Compound  System  Functional  Remark  Result
the reaction CH3N* → CH3* + N* on Al/Cu-terminated θ-CuAl2(101)  -  harmonic transition-state theory on rev-vdW-DF2  this method missed its lab check on barriers; the surface itself rearranges; a lower minimum than the products' lies just after the saddle  300 °C reverse rate constant per site at unit coverages, log10(k/s⁻¹) -7.7
H loss from SiH$_{4}$* to give SiH$_{3}$* and H* on the Si-terminated (112) facet of tetragonal-phase MoSi$_{2}$ already carrying 6.5 I adatoms per nm²  slab area 1.24 × 10⁻¹⁴ cm² per cell  harmonic transition-state theory on r2SCAN+rVV10//rev-vdW-DF2  the same calculation in rev-vdW-DF2 missed its lab check on clean surfaces' barriers; the surface itself rearranges; the layer rearranges into a lower form than its reference; the layer has a lower arrangement that the search missed  300 °C reverse rate constant per site at unit coverages, log10(k/s⁻¹) 3.9
reaction Ir(cyclo[CH2CH2CHCHCH2CHCHCH])(Cp)* → Ir(Cp)* + cyclo[CH2CH2CHCHCH2CHCHCH]* on Ir(100)  -  harmonic transition-state theory on RPBE//rev-vdW-DF2  a much lower path may exist; an earlier saddle may be higher  300 °C reverse rate constant per site at unit coverages, log10(k/s⁻¹) -12.2
CH$_{3}$CH$_{2}$I* → CH$_{2}$CH$_{2}$I* + H* on Mo(110) precovered with 2.9 (CH$_{3}$)$_{3}$CN/nm²  slab area 1.75 × 10⁻¹⁴ cm² per cell  harmonic transition-state theory on optB88-vdW//rev-vdW-DF2  the same calculation in rev-vdW-DF2 missed its lab check on clean surfaces' barriers; an adsorbed state may be short-lived; the barrier may be too high, as the path starts above the reactants' lowest state; the path may rise further; only an estimate, as no saddle converged; further bonds break past the saddle  300 °C reverse rate constant per site at unit coverages, log10(k/s⁻¹) 3.9
the reaction cyclo[C(CH3)(NCH3)N(CH3)Si]* → SiC(CH3)(NCH3)2* on Ni/Si-terminated NiSi(010) (axes b < a < c)  -  harmonic transition-state theory on r2SCAN+rVV10//rev-vdW-DF2  the same calculation in rev-vdW-DF2 missed its lab check on barriers; the surface itself rearranges; a pose that displaces a surface atom is lower; the barrier may be far too high, as the path may not begin at the reactant's lowest pose  log₁₀ of the backward rate constant k$_{b}$ (s⁻¹) at 300 °C 7.1
Si$_{2}$Cl$_{6}$(ads) → 2 SiCl$_{3}$(ads) on NbSi$_{2}$(10$\bar{1}$2) (Si-terminated) with a preadsorbed Si coverage of 3.9 nm⁻²  slab area 1.53 × 10⁻¹⁴ cm² per cell  harmonic transition-state theory on rev-vdW-DF2  this method missed its lab check on clean surfaces' barriers; the surface itself rearranges; the search may have missed a lower arrangement of the layer; DFT didn't follow the whole path  300 °C reverse rate constant per site at unit coverages, log10(k/s⁻¹) -5.1
reaction RuCp2* → Ru(cyclo[CCHCHCHCH])(Cp)* + H* on Ru(10-11)  -  harmonic transition-state theory on rev-vdW-DF2  this method missed its lab check on barriers; an adsorbate's ring lies on the surface, and has nearly left its metal  300 °C reverse rate constant per site at unit coverages, log10(k/s⁻¹) -16.1
surface reaction Al(CH$_{3}$)$_{2}$ClF_ads → Al(CH$_{3}$)ClF_ads + CH$_{3}$_ads at the Al/Ru-terminated (110) surface of RuAl  -  harmonic transition-state theory on RPBE//rev-vdW-DF2  the barrier may be too low, as DFT didn't follow the whole path  300 °C reverse rate constant per site at unit coverages, log10(k/s⁻¹) 5.4
splitting of chemisorbed SiCl$_{3}$N(CH$_{3}$)$_{2}$ into adsorbed SiCl$_{2}$N(CH$_{3}$)$_{2}$ and a chlorine adatom on Si-terminated Mo$_{5}$Si$_{3}$(110)  -  harmonic transition-state theory on RPBE//rev-vdW-DF2  the saddle is mainly another motion than the bond's breaking  300 °C reverse rate constant per site at unit coverages, log10(k/s⁻¹) -0.7; log10 γ at 300 °C, γ = reaction probability per gas-surface collision -16.7
Al(C$_{2}$H$_{5}$)$_{2}$I(ads) → Al(C$_{2}$H$_{5}$)I(ads) + C$_{2}$H$_{5}$(ads) on Al-terminated ZrAl3-type ZrAl$_{3}$(110)  -  harmonic transition-state theory on rev-vdW-DF2  this method missed its lab check on barriers; no saddle, as the path falls straight to the products; a reactant or product has no intact minimum; further bonds break past the saddle  300 °C reverse rate constant per site at unit coverages, log10(k/s⁻¹) 10.6
reaction H2* → 2 H* on Si-terminated Mo3Si(110) precovered with 17.7 H per nm²  slab area 1.35 × 10⁻¹⁴ cm² per cell  harmonic transition-state theory on r2SCAN+rVV10//rev-vdW-DF2  the same calculation in rev-vdW-DF2 missed its lab check on clean surfaces' barriers; the layer rearranges into a higher form than its reference, and a lower one may exist; an adsorbed state may be short-lived; the search may have missed a lower arrangement of the layer  300 °C reverse rate constant per site at unit coverages, log10(k/s⁻¹) 11.3
dissociation step *COH → *OH + *C on the (0001) facet of Ti$_{5}$Si$_{3}$ terminated by both Si and Ti  -  harmonic transition-state theory on r2SCAN+rVV10//rev-vdW-DF2  the same calculation in rev-vdW-DF2 missed its lab check on barriers; run without spin, with rev-vdW-DF2's change with spin added; the program warned about an electronic state; an adsorbed atom has sunk below the surface  300 °C reverse rate constant per site at unit coverages, log10(k/s⁻¹) -33.4
elementary step Mo(NH)I* → Mo(HI)N* on β-Mo$_{2}$N(001) with Mo/N termination  -  harmonic transition-state theory on rev-vdW-DF2  this method missed its lab check on barriers; a lower path, on which other bonds change too, may exist  log₁₀ of the backward rate constant k$_{b}$ (s⁻¹) at 300 °C 6.0
the reaction Al(C2H5)(Cp)* → Al(C2H5)* + (Cp)* on Al-terminated Ni2Al3(10-11)  -  harmonic transition-state theory on optB88-vdW//rev-vdW-DF2  the same calculation in rev-vdW-DF2 missed its lab check on barriers; the saddle has no imaginary mode on a rigid slab  300 °C reverse rate constant per site at unit coverages, log10(k/s⁻¹) 6.9
the reaction N2H4* → 2 NH2* on Rh(211) precovered with 1.7 hfac per nm²  1.78 nm² cell, hfac: hexafluoroacetylacetonate  harmonic transition-state theory on r2SCAN+rVV10//rev-vdW-DF2  the same calculation in rev-vdW-DF2 missed its lab check on clean surfaces' barriers; the layer has a lower arrangement that the search missed; the search may have missed a lower arrangement of the layer; the slab's lower magnetic state isn't used  300 °C reverse rate constant per site at unit coverages, log10(k/s⁻¹) -7.8
reaction SiH3CH3* → CH3* + SiH3* on Ru/Si-terminated CsCl-type RuSi(110) precovered with 3.1 PF3 per nm²  slab area 0.97 × 10⁻¹⁴ cm² per cell  harmonic transition-state theory on RPBE//rev-vdW-DF2  the surface itself rearranges  300 °C reverse rate constant per site at unit coverages, log10(k/s⁻¹) 6.8; log10 of the unblocked reaction probability per gas-surface encounter at 300 °C (no blocking by the layer) -14.6
the reaction Al(CH3)3* → Al(CH3)2* + CH3* on Al-terminated Al3Ta(110) precovered with 5.7 I per nm²  1.4 nm² cell  harmonic transition-state theory on rev-vdW-DF2  this method missed its lab check on clean surfaces' barriers; an adsorbed state may be short-lived; the layer rearranges into a higher form than its reference, and a lower one may exist; only an estimate, as no saddle converged  300 °C reverse rate constant per site at unit coverages, log10(k/s⁻¹) 7.1
bond-breaking step that turns adsorbed SiH$_{2}$F$_{2}$ into adsorbed SiH$_{2}$F plus fluorine adatom on Co/Si-terminated CoSi$_{2}$(110)  -  harmonic transition-state theory on rev-vdW-DF2  this method missed its lab check on barriers; a lower path, on which other bonds change too, may exist; it probably has a faster way to split; a reactant or product has no intact minimum  300 °C reverse rate constant per site at unit coverages, log10(k/s⁻¹) 0.2
reaction Hf(CH3O)(MeCp)2(CH3)* → Hf(cyclo[C(CH2)CHCHCHCH])(CH3O)(MeCp)(CH3)* + H* on Hf/N-terminated HfN(100)  -  harmonic transition-state theory on RPBE//rev-vdW-DF2  an adsorbate's ring lies on the surface, and has nearly left its metal  300 °C reverse rate constant per site at unit coverages, log10(k/s⁻¹) -4.8
formation of W* and Cl* from WCl* on Si-terminated tetragonal WSi$_{2}$(112) precovered with 14.5 × 10¹⁴ O atoms/cm²  slab area 1.24 × 10⁻¹⁴ cm² per cell  harmonic transition-state theory on optB88-vdW//rev-vdW-DF2  the same calculation in rev-vdW-DF2 missed its lab check on clean surfaces' barriers; the surface itself rearranges; the layer rearranges into a higher form than its reference, and a lower one may exist; an adsorbed state may be short-lived; the layer has a lower arrangement that the search missed; the barrier may be too high, as the path starts above the reactants' lowest state; may include a further rebuilding of the surface; no saddle, and the path may rise further  300 °C reverse rate constant per site at unit coverages, log10(k/s⁻¹) -4.9
formation of cyclo[C(CH$_{3}$)CH(SiI)CHCHCH]* and I* from cyclo[C(CH$_{3}$)CH(SiI$_{2}$)CHCHCH]* on the Sc/Si-terminated ScSi(010) slab (bulk axes c < a < b)  -  harmonic transition-state theory on r2SCAN+rVV10//rev-vdW-DF2  the same calculation in rev-vdW-DF2 missed its lab check on barriers; an adsorbate has partly split  300 °C reverse rate constant per site at unit coverages, log10(k/s⁻¹) 8.9
reaction SiH$_{2}$Cl$_{2}$* → SiH$_{2}$Cl* + Cl* on Si-terminated PtSi(011) (axes b < a < c) precovered with 15.8 Si per nm²  slab area 1.58 × 10⁻¹⁴ cm² per cell  harmonic transition-state theory on optB88-vdW//rev-vdW-DF2  the same calculation in rev-vdW-DF2 missed its lab check on clean surfaces' barriers; the surface itself rearranges; the layer rearranges into a lower form than its reference; the search may have missed a lower arrangement of the layer  300 °C reverse rate constant per site at unit coverages, log10(k/s⁻¹) -5.1
reaction Si(CH3)3(OCH(CH2N(CH3)2)(CH3))* → Si(CH3)2(OCH(CH2N(CH3)2)(CH3))* + CH3* on Cu(111)  -  harmonic transition-state theory on RPBE//rev-vdW-DF2  -  300 °C reverse rate constant per site at unit coverages, log10(k/s⁻¹) -0.9; log10 γ at 300 °C, γ = reaction probability per gas-surface collision -36.1
the reaction Al(CH3CH(CH2)CH3)(Cp)* → Al(CH3CH(CH2)CH3)* + (Cp)* on Al-terminated NiAl(100)  -  harmonic transition-state theory on RPBE//rev-vdW-DF2  no saddle, as the path falls straight to the products  300 °C reverse rate constant per site at unit coverages, log10(k/s⁻¹) 0.3